1. half-Heusler SnCoV in F-43m: r²SCAN formation energy from the elements -0.09 eV atom⁻¹
2. CrTeI in P3m1: r2SCAN+rVV10 density-of-states mass of conduction electrons 1.9 m_0, N_c at 300 K 6.4e+19 cm^-3, energy offset of the next same-spin conduction band 0.06 eV, energy separation to the opposite-spin conduction band minimum 1.08 eV, hole eff. mass 0.80 m_0, hole DOS mass m_dh 1.5 m_0
3. Ba2ZnHfS5 in Cmc21: r2SCAN+rVV10 compression modulus 52 GPa
4. InPd2Mg in Cmcm: r²SCAN mean net atomic charge of Mg from Bader analysis 1.60 e, mean net atomic charge of Pd from Bader analysis -1.03 e, mean net atomic charge of In from Bader analysis 0.47 e
5. InGe2TaO8 in I-4m2: r²SCAN r2SCAN-calculated gap in the absence of spin-orbit effects 4.19 eV
6. AgMg2La in Cmcm: r²SCAN elastic shear modulus 23.8 GPa, E-modulus 61.3 GPa, Poisson coefficient 0.29, ρ_calc 4.84 g cm⁻³, K 47.5 GPa, universal anisotropy index (5G_V/G_R + K_V/K_R − 6) 0.74
7. Sr5IrAu in C2/c: r²SCAN average atomic basin volume of strontium from Bader analysis 33.9 Å^3, average atomic basin volume of iridium from Bader analysis 65.9 Å^3, average atomic basin volume of gold from Bader analysis 67.5 Å^3
8. IrRh4Ni3 in C2/m: r²SCAN stiffness coefficient c44 156 GPa, stiffness coefficient c55 105 GPa, stiffness coefficient c66 166 GPa, stiffness coefficient c15 -40.2 GPa, stiffness coefficient c25 -4.2 GPa, stiffness coefficient c35 33.7 GPa
9. Ba2AgAs3 in Fmmm: r2SCAN+rVV10 barium 5p occupation number per atom 6.0, occupied Ba 5p band center relative to the Fermi level -13.72 eV, silver 4d occupation number per atom 9.8, occupied Ag 4d band center relative to the Fermi level -5.37 eV, arsenic 4s occupation number per atom 1.8, occupied As 4s band center relative to the Fermi level -10.74 eV
10. CaYAuTe3 in Cmcm: r2SCAN+rVV10 CBM effective mass 0.69 m_0
11. BaRhO3 (barium rhodate) in P63/mmc: r²SCAN normalized volume derivative of the magnetic moment, (V/M)(dM/dV) 0.27, K 91.5 GPa
12. Pd3Ni7 in C2/m: r²SCAN shortest Ni–Pd distance 2.52 Å, shortest Ni–Ni bond length 2.53 Å
13. ThNAt in P4/nmm: r2SCAN+rVV10 shifted to the HSE06 gap threshold energy for direct absorption of 1 per micrometer 4.07 eV, calculated offset of the absorption onset above the band gap 0.53 eV, threshold energy for direct absorption of 10 per micrometer 4.31 eV, direct contribution to the absorption coefficient at 589 nm 0.00 per μm, η_max of an ideal 0.5 μm thick solar cell (direct transitions only) 0.1 %
14. K2ZrO3 (potassium metazirconate) in Pnma: r²SCAN energy offset between the first and second valence bands 0.00 eV
15. Fe8MnTa3 in R3m: r²SCAN size of the spin moment per manganese atom with spin-orbit interaction included 3.63 μB, size of the spin moment per iron atom with spin-orbit interaction included 2.43 μB, total spin moment (SOC included) 19.79 μB per formula unit
16. Pd4NbTa in Pmmm: r²SCAN formation energy from the elements -0.45 eV atom⁻¹